DFT results

Q: What does LDA give for Ti2OTe2 (I4/mmm, tetragonal)?
A: The net magnetization is 0.00 μB/atom.